PET-MAD predicts that the (20-21) surface of ZrRu6P4 (space group P-6m2) has a transition-state energy for N2 dissociation (MLIP energies and geometries) of 0.30 eV, a non-dissociative N2 adsorption energy for structures optimised and evaluated with a machine-learning interatomic potential of -1.03 eV and a N2 dissociation final-state energy E_FS (adjacent fragments, ML potential energies and geometries) of -0.85 eV. r2SCAN meta-GGA gives rhombohedral CaMo6S6Se2 (space group R-3) a calculated electronic band gap of 0.0 eV. r2SCAN meta-GGA predicts that tetragonal AsSSrY (space group P4/mmm) has a calculated density of 4.52 g/cm^3 and an E_coh per atom of 4.97 eV/atom. HSE06 hybrid DFT predicts that trigonal Cl6Li2Pb (space group P-31m) has a calculated electronic band gap of 1.8 eV.